DFT results

According to r2SCAN, PdCoO$_2$ delafossite (-2% uniaxial strain along [0001]) has a volume per atom of 10.2 A^3/atom. At the GLLB-SC level, orthorhombic Cd$_5$HgSTe$_5$ (space group Pmm2) shows a computed E$_g$ of 0.83 eV. According to PBEsol, trigonal CdMg$_5$S$_5$Se (space group P3m1) has a B$_0$ of 57 GPa. At the rev-vdW-DF2 level, orthorhombic HgCl$_2$ (space group Cmc2$_1$) shows a computed E$_g$ of 2.67 eV. Experimentally, HgCl2 (Pnma) has a band gap of 4.4 eV.